Calculated properties

We ran GGA-PBEsol on Rb2Cu2HfS4 (space group C222) and found that its calculated smallest valence-to-conduction band gap at the same k-point is 2.257 eV.
We ran MACE-MPA-0 (machine-learned potential) on Ag2HgSnS2TeSe (space group P1) and found that its incompressibility is 39 GPa.
We ran DFT-LDA on NaSnCl3 (space group Cmc21) (constrained to the NaSnBr3 lattice) and found that its calculated band gap E_g is 2.34 eV.
We ran GGA-PBEsol on MgCdZnSe3 (space group Imm2) (remark: doubtful) and found that its average high-frequency dielectric constant is 6.475, its average lattice thermal conductivity at 300 K is 6.161 W m⁻¹ K⁻¹, its average κ_L at 300 K (isotopically pure) is 6.341 W m⁻¹ K⁻¹ and its long-wavelength refractive index n_∞ averaged over polarisation directions is 2.545.
We ran r²SCAN+D3(BJ) on VSTe (space group P3m1) and found that its ΔH_f is -0.77 eV per atom.
We ran HSE on Ru3Al2Si (space group Cmmm) and found that its ΔH_f is -0.91 eV per atom.
We ran HSE on Zr2AuZn (space group Pmm2) and found that its DOS within ~0.2 eV of E_F is 0.721 states/eV per atom and its Fermi velocity averaged over the Fermi surface is 3.453 10⁵ m/s.
We ran GGA-PBEsol on Mg2ZnO3 (space group P3m1) and found that its lowest optical phonon frequency at Γ (imaginary shown as negative) is 68.48 cm-1, its average lattice thermal conductivity at 300 K is 32.18 W m⁻¹ K⁻¹, its in-plane (⊥ c) lattice thermal conductivity at 300 K is 40.30 W m⁻¹ K⁻¹, its lattice thermal conductivity in the c direction at 300 K is 15.96 W m⁻¹ K⁻¹ and its average κ_L at 300 K (isotopically pure) is 34.59 W m⁻¹ K⁻¹.